DFT results

| Crystal | Space group | Case | Method | Remark | Result |
|---|---|---|---|---|---|
| amorphous-phase Ga2O3 | - | Ga atom (neighbours O at 1.84, 1.86, 1.93, 1.99 and 2.02 Å; nearest metal Ga at 2.80 Å; 3.08 Å from the defect) at interstitial H (charge 0; as unbonded H; nearest metals Ga at 2.4 Å, Ga at 2.7 Å, Ga at 2.8 Å, Ga at 2.9 Å and Ga at 3.0 Å) | LAK on r2SCAN geometries | a learned potential made the glass; the isotropic part lacks core polarization; this form is never the stable one in HSE06 | ⁶⁹Ga isotropic HFC constant -15.0 MHz; smallest-magnitude ⁶⁹Ga A-tensor principal value -14.0 MHz; ⁶⁹Ga hyperfine tensor eigenvalue of second-largest magnitude -15.4 MHz; largest-magnitude principal value of the ⁶⁹Ga hyperfine tensor -15.5 MHz |
| single gas-phase pair of neutral Cl and Tc atoms | - | lowest electronic state found, relative to the separate atoms | scalar-relativistic Hartree-Fock | not checked against measurements | interaction energy at a separation of 0.25 Å 7912.2 eV; interaction energy at a separation of 0.3 Å 5224.6 eV; interaction energy at a separation of 0.35 Å 3646.4 eV; interaction energy at a separation of 0.4 Å 2553.2 eV; interaction energy at a separation of 0.45 Å 1820.4 eV; interaction energy at a separation of 0.5 Å 1337.9 eV |
| gas-phase reaction IrCp(chd) → IrCp + chd | - | chd: 1,3-cyclohexadiene | r2SCAN-D4//PBE0-D3(BJ) | not checked against measurements | bond strength as the dissociation enthalpy at T = 298 K 455.0 kJ mol⁻¹ |
| bare Ru(0001) | - | reaction Ru(dmbd)(CO)3 → C9H9O3Ru* + H* (by C-H scission; Ru(dmbd)(CO)3 = tricarbonyl(2,3-dimethylbutadiene)ruthenium) at a full inhibitor layer of ethanol (bound by EtOH → C2H5O* + ½ H2; 5.7 per nm²), less one molecule per cell,, 1.57 nm² cell, gas at 10 Pa | transition-state theory on rev-vdW-DF2//r2SCAN+rVV10 | not checked against measurements; an unconfirmed saddle; the inhibitors move aside, over an unknown barrier; with estimated vibrations | log10 k_fwd (k_fwd in s⁻¹, adsorbed reactant) at 250 °C -2.7 |
| orthorhombic (Pca2_1) Hf0.5Zr0.5O2(111) ferroelectric capacitor with Ru(0001) electrodes at zero bias | - | 6 cation planes thick, ordered alloy, hcp Ru strained to fit the film, abrupt single-domain model, polarization counted from cubic fluorite, with 1 O removed for each outermost cation at its top interface, polarized toward the top interface | r2SCAN+rVV10 | not checked against measurements | polarisation perpendicular to the film for its central atomic structure at E = 0, relative to Fm-3m fluorite 27.3 μC cm⁻²; mid-film electric displacement 26.4 μC cm⁻²; out-of-plane strain at the film centre with respect to bulk constrained to the same in-plane lattice 0.2 %; mean out-of-plane polar shift between the cation and anion sublattices in the bulk 0.17 Å |
| an isolated pair of neutral He and Ti atoms | - | lowest electronic state found | scalar-relativistic r2SCAN | - | highest occupied molecular orbital energy at a separation of 0.05 Å -3.87 eV; highest occupied molecular orbital energy at a separation of 0.07 Å -3.71 eV; highest occupied molecular orbital energy at a separation of 0.1 Å -3.46 eV; highest occupied molecular orbital energy at a separation of 0.125 Å -3.81 eV; highest occupied molecular orbital energy at a separation of 0.15 Å -3.32 eV; highest occupied molecular orbital energy at a separation of 0.2 Å -2.73 eV |
| YPdGa2 | Cmcm, orthorhombic | r2SCAN structure, axes a < c < b | HSE06 | - | Sharvin conductance per unit area through the (001) plane 0.455 ×10¹⁵ S/m²; Sharvin conductance per unit area through the (100) plane 0.501 ×10¹⁵ S/m²; Sharvin conductance per unit area through the (010) plane 0.430 ×10¹⁵ S/m²; Sharvin conductance per unit area through the (110) plane 0.489 ×10¹⁵ S/m²; Sharvin conductance per unit area through the (101) plane 0.499 ×10¹⁵ S/m²; Sharvin conductance per unit area through the (011) plane 0.477 ×10¹⁵ S/m² |
| gaseous titanium tetrabromide (TiBr4) | - | Br atom (bonded to Ti; one of 4 alike), isolated molecule | r2SCAN on r2SCAN+rVV10 geometries | - | atoms-in-molecules (AIM) charge on Br in the ground state -0.46 e; Bader charge on core-ionised Br, counting the hole's positive charge 0.16 e |
| rutile SnO2(110), hydroxylated with 4.7 terminal OH/nm² and 4.7 bridging OH/nm² | - | reaction O-H* + HfCl4 → O-HfCl3* + HCl (first ligand exchange), 1.29 nm² cell | HSE06-D3(BJ)//r2SCAN+rVV10 | r2SCAN+rVV10 missed its lab check on barriers; a higher saddle may lie on the way; sensitive to the slab's thickness | ETS relative to separated reactants -1.27 eV; energy barrier of the reverse surface reaction, from adsorbed products 0.15 eV |
| a Ga dangling bond (backed by three N) near the interface of Si3N4 on the polar faces of GaN | - | 0.6 Å into the GaN from interface 1, the Ga face, (0001), of GaN against Si3N4, total charge 0, reaction: Ga• + H2 → Ga-H + H | HSE06 | one path at one site in one model; a route with other bond changes is lower; the released atom ends up bonded, not free; an end point may not be fully relaxed; more than one step, with one saddle converged; not checked against measurements | transition-state energy, ETS, with the bare neutral dangling bond and H2 in the gas phase as the energy zero 1.49 eV |
| bare monoclinic HfO2(-111) | - | ordered monolayer of the thiol C6H5F9S (R-SH → RS* + H*, R = 1H,1H,2H,2H-perfluorohexyl, H* on a surface anion), 3.44 molecules per nm², 3 per cell | rev-vdW-DF2 | this kind of calculation missed its lab check; such tilts were far too large; protons moved, so the layer isn't quite the equation's product | average tilt of the tails away from the perpendicular to the surface 34.3 ° |
| the reaction CCC* → C2* + C* on Ni/Si-terminated NiSi(111) | - | - | RPBE//rev-vdW-DF2 | a much lower path may exist | barrier height from the adsorbed reactant to the transition state 2.04 eV |
| polar orthorhombic (Pca21) HfO2 with Ba on 3.12% of the cation sites and compensating vacancies on 1.56% of the O sites | - | (001) film at 0% biaxial strain, one quasi-random Hf31BaO63 cell, single domain, axis 1 the long one and 3 along the polarization as counted from fluorite | r2SCAN+rVV10 | not checked against measurements | elastic stiffness constant C44 95 GPa; elastic stiffness constant C55 92 GPa; elastic stiffness constant C66 127 GPa |
| non-crystalline In–Ga–Zn oxide with [In]:[Ga]:[Zn] = 3:1:2 | - | Ga atom (bonded to 4 O; 3.66 Å from the defect) at an O vacancy holding one H (charge +1; as H on metal; the missing O was bonded to 2 In and 2 Zn; nearest metals Zn at 1.8 Å, In at 2.1 Å, In at 2.5 Å, Zn at 2.6 Å and In at 3.1 Å) | HSE06 on r2SCAN geometries | such values missed their lab check; a learned potential made the glass | nuclear quadrupole coupling constant C_Q of ⁷¹Ga -12.9 MHz |
| breaking of the Si-Si bond by OH⁻ in aqueous solution (silicon below its native oxide modeled as the cluster Si(OSiH3)2(SiH3)-SiH3) | - | 3 further explicit waters, etchant at 1 mol/L, associative path | LC-ωPBE-D3(BJ)/SMD//B3LYP-D4 | this method missed its lab check | complexation free energy at 25 °C (reactant complex minus separated reactants) 38.2 kJ mol⁻¹; relative free energy ΔG of the adduct IM1 at 25 °C (separated reactants taken as zero) 7.6 kJ mol⁻¹; Gibbs free energy ΔG at 25 °C of the second transition state, in which the Si–Si bond breaks, referenced to infinitely separated reactants 23.3 kJ mol⁻¹; ΔG of the second intermediate vs. separated reactants (bond broken, new group bound to the center, 25 °C) 5.3 kJ mol⁻¹; Gibbs energy ΔG of transition state 3 (hydrogen transfer step) with respect to infinitely separated reactants at 25 °C 2.3 kJ mol⁻¹; ΔGPC relative to isolated reactants (T = 25 °C) -122.3 kJ mol⁻¹ |
| α-cristobalite SiO2(101) with a single-silanol density of 4.9 nm⁻² | - | band of the skeletal bend at CH bonded to two C and Ru (mixed with the antisymmetric Ru-C stretch of CH bonded to two C and Ru; the lower in wavenumber of 2 such; 2 modes per cell) at the reacting site after the step O-H* + RuCp2 → O-Ru(C5H5)* + CpH, 1.6 nm² cell | r2SCAN+rVV10 | such values missed their lab check in r2SCAN+rVV10; the product may have lower forms | intensity-weighted average harmonic wavenumber 583 cm⁻¹; harmonic freq. (deuterated, H → D) 518 cm⁻¹ |
| Si2H6 on AlN(0001), top Al atoms three-quarters NH2-terminated and one-quarter NH3-terminated | - | coverage 1.00 per nm², intact | HSE06-D3//r2SCAN+rVV10 | not checked against measurements; the slab has an unscreened polarization field | adsorption energy E_ads (negative = exothermic) -0.40 eV |
| the gas-phase dissociative ionization e⁻ + SiH2MeCl → SiH2Me⁺ + Cl + 2 e⁻ | - | - | CCSD(T)//ωB97X-D3(BJ) | not checked against measurements | reaction threshold energy from thermochemistry at 0 K 12.13 eV |
| Zr5Pb3Sn | P6_3/mcm, hexagonal | r2SCAN structure | PBEsol | - | resistivity–mean free path product for transport along a, constant-λ approximation 35.6 ×10⁻¹⁶ Ω m²; ρλ along the c axis at constant λ 14.3 ×10⁻¹⁶ Ω m²; ρλ product (constant mean free path, from the direction-averaged conductivity) 23.8 ×10⁻¹⁶ Ω m² |
| amorphous Si3N4 with 4.3 NH2 and 4.3 NH per nm² | - | C atom (bonded to 2 H, C and Al; one of 3 alike) of intact adsorbed AlEt3, coverage 0.86 per nm² | r2SCAN on r2SCAN+rVV10 geometries | one small patch, and a learned potential made the glass; the surface is metastable, as it has a lower form | atoms-in-molecules (AIM) charge on C in the ground state -0.61 e; Bader charge on core-ionised C, counting the hole's positive charge -1.27 e; ΔN_Bader of the adsorbate (core-hole state minus ground state, overestimates charge transfer) 0.08; initial-state C 1s CLS range over like atoms (max − min) 0.38 eV |
| wurtzite BeO | P63mc | P on O's site, charge -1, no free-carrier scattering, 1e20 defects/cm³ | PBEsol (partly with r2SCAN force constants) + T-matrix and Boltzmann transport | the same calculation in r2SCAN missed its lab check on dopants that give free carriers; the defect's scattering is probably a little low; the change in the bonds probably reaches beyond the atoms calculated | average inverse relaxation time for phonon-defect scattering at 3 THz 1.2 ns⁻¹; average inverse relaxation time for phonon-defect scattering at 4 THz 5.1 ns⁻¹; average inverse relaxation time for phonon-defect scattering at 6 THz 76 ns⁻¹; average inverse relaxation time for phonon-defect scattering at 8 THz 180 ns⁻¹; average inverse relaxation time for phonon-defect scattering at 12 THz 130 ns⁻¹; average inverse relaxation time for phonon-defect scattering at 16 THz 120 ns⁻¹ |
| single gas-phase pair of neutral B and Xe atoms | - | lowest electronic state found, relative to the separate atoms | scalar-relativistic CCSD(T) | not checked against measurements | interaction energy at a separation of 0.5 Å 618.2 eV; interaction energy at a separation of 0.6 Å 364.2 eV; interaction energy at a separation of 0.8 Å 146.5 eV; interaction energy at a separation of 0.9 Å 99.14 eV; interaction energy at a separation of 1 Å 68.21 eV; interaction energy at a separation of 1.1 Å 46.85 eV |
| gas-phase dissociative ionization e⁻ + RhCp(CO)(PMe3) → Rh(CO)(PMe3)⁺ + Cp + 2 e⁻ | - | - | r2SCAN-D4//ωB97X-D3(BJ) | not checked against measurements | reaction threshold energy from thermochemistry at 0 K 9.79 eV |
| gas-phase dissociative ionization e⁻ + SiMeCl3 → SiCl3 + CH3⁺ + 2 e⁻ | - | - | r2SCAN-D4//ωB97X-D3(BJ) | not checked against measurements | reaction threshold energy from thermochemistry at 0 K 13.82 eV |
| ceria (CeO2) | Fm-3m, cubic | Cl interstitial (Cl_i), with the pure elements as reservoirs | r2SCAN with HSE06 band edges | a lower state may be missing; not checked against measurements | defect formation energy with EF halfway between the VBM and CBM 3.67 eV; equilibrium charge state for a mid-gap Fermi level -1 e |
| non-crystalline In–Ga–Zn oxide with [In]:[Ga]:[Zn] = 1:3:2 | - | Ga atom (bonded to 4 O; 2.87 Å from the defect) at interstitial H (charge +1; as a hydroxyl; nearest metals Zn at 2.4 Å, In at 2.5 Å, In at 2.8 Å, Ga at 2.9 Å and Zn at 2.9 Å) | LAK on r2SCAN geometries | such values missed their lab check; a learned potential made the glass | nuclear quadrupole coupling constant C_Q of ⁷¹Ga 33.1 MHz |
| Ir(CH2CHCH2)3(ads) → Ir(CH2CHCH2)2(CH2CHCH)(ads) + H(ads) on the Ir(211) surface | - | - | optB88-vdW//rev-vdW-DF2 | the same calculation in rev-vdW-DF2 missed its lab check | barrier height from the adsorbed reactant to the transition state 0.18 eV; apparent activation energy relative to the gas-phase reactant -5.14 eV |
| CaHfO3 with the perovskite structure | - | (111) film at -2% biaxial strain, space group P21/c, pseudocubic axes a ≤ b ≤ c | r2SCAN+rVV10 | not checked against measurements | lattice parameter a 3.921 Å; lattice parameter b 3.968 Å; c-axis length 3.968 Å; cell volume divided by the number of formula units 61.67 Å³; average bond angle at the anions bridging octahedra 145.4 °; maximum deviation from 90° of the angles between lattice vectors 2.0 ° |
| wurtzite GaN doped with 50% Sc on the cation sites | - | (0001) film at 0% biaxial strain, one quasi-random Ga24Sc24N48 cell, single domain | r2SCAN+rVV10 | - | frozen-ion piezoelectric constant e33 -0.77 C/m2; internal-relaxation part of the piezoelectric stress coefficient e33 3.53 C/m2; clamped-ion elastic constant C33 315 GPa |
| formation of neutral [Pt(OH)2(H2O)2] and H⁺ from the [Pt(OH)(H2O)3]⁺ cation in water | - | - | DLPNO-CCSD(T)/CBS//B3LYP-D4 plus ωB97M-V/SMD solvation with no outer waters and a literature proton hydration energy | the same calculation in ωB97M-V/SMD missed its lab check; the method's mean absolute error on like measurements is 4.4 log units | dissociation constant (pKa, 25 °C) 2.6 |
| the gas-phase dissociative electron attachment e⁻ + Fe(CO)3(CNMe) → Fe(CO)2(CNMe)⁻ + CO | - | CNMe: methyl isocyanide | PBE0-D3(BJ)//ωB97X-D3(BJ) | not checked against measurements; the double hybrid and the other functionals disagree; a ground state's spin is unsure | reaction threshold energy from thermochemistry at 0 K 0.24 eV |
| wurtzite AlN doped with 33.3% Gd on the cation sites | - | (0001) film at +2% biaxial strain, one quasi-random Al32Gd16N48 cell, uniform polarization reversal through the layered hexagonal structure | LDA | not checked against measurements | polarization reversal barrier 251.9 meV per formula unit; end-point energy difference of the switching path (final minus initial) at fixed dopant arrangement 1.4 meV per formula unit |